Calculated properties

harmonic transition-state theory on r²SCAN+rVV10//rev-vdW-DF2 gives decomposition of adsorbed CHCCCHCHC to adsorbed CCHCHC and adsorbed CHC on Rh(211) with 5.6 preadsorbed O atoms per nm² (surface cell area 1.07 nm²) (remark: the same calculation in rev-vdW-DF2 missed its lab check on clean surfaces' barriers; the layer rearranges into a higher form than its reference, and a lower one may exist; the search may have missed a lower arrangement of the layer; the slab's lower magnetic state isn't used) a log10 of the forward rate constant in s⁻¹ (200 °C) of 2.1, a log10 of the forward rate constant in s⁻¹ (300 °C) of 4.1, a log10 of the forward rate constant in s⁻¹ (400 °C) of 5.5 and a log10 of the backward rate constant in s⁻¹ (300 °C, per site at unit coverages) of -0.9.